Simulation summary

HSE06 hybrid DFT gives CsTl4BrF4 in R-3m a calculated minimum direct band gap of 3.16 eV. HSE06 hybrid DFT gives NaAsSeS in Cc a calculated minimum direct band gap of 1.69 eV. r2SCAN+D4 gives triclinic (PBrCl2)(PBr2Cl) in P1 a calculated minimum direct band gap of 3.55 eV. HSE06+D3 predicts that PbFCl-type CaIF has a calculated minimum direct band gap of 5.23 eV, a density of 4.49 g cm⁻³ and a formation energy with respect to competing phases of -20 meV per atom. HSE06 hybrid DFT gives delafossite AgAlO2 in R-3m a calculated minimum direct band gap of 4.14 eV. HSE06 hybrid DFT predicts that hexagonal Ba2BiAt in P63/mmc has a calculated minimum direct band gap of 1.58 eV. HSE06 hybrid DFT predicts that monoclinic TlBi2BS5 in P21/m has a calculated minimum direct band gap of 1.98 eV. r2SCAN+rVV10 predicts that rhombohedral Sb2Te3 in R-3m has a calculated minimum direct band gap of 0.29 eV. HSE06 hybrid DFT predicts that Ag3VO4 in C2/c has a calculated minimum direct band gap of 2.45 eV. HSE06 hybrid DFT gives tetragonal KMgP in P4/nmm a calculated minimum direct band gap of 2.54 eV. r2SCANh predicts that monoclinic Y4CdS7 in Cm has a calculated minimum direct band gap of 2.43 eV, a density of 4.25 g cm⁻³ and a formation energy with respect to competing phases of 39 meV per atom. Measurements on Y4CdS7 (monoclinic, C2/m) find a density of 4.28 g/cm³ (calculated from X-ray cell). r2SCAN+rVV10 predicts that monoclinic NaCu2VSe4 in P2 (NSP calculation) has a calculated minimum direct band gap of 0.89 eV.